Calculated properties

* Cd2BaK2Te4 (C2/m): MACE-MPA-0+D3(BJ) (machine-learned potential) softest optical mode frequency at q = 0 (negative if unstable) 25.60 cm-1
* CuLuO3 (R-3c): SevenNet-l3i5 (machine-learned potential) softest optical mode frequency at q = 0 (negative if unstable) -124.5 cm-1
* Mn2PtPdNi4 (Pmm2): MACE-MPA-0 (machine-learned potential) softest optical mode frequency at q = 0 (negative if unstable) 103.1 cm-1
* ordered MgSb0.5P1.5 (Cmc2_1): GGA-PBEsol softest optical mode frequency at q = 0 (negative if unstable) 53.18 cm-1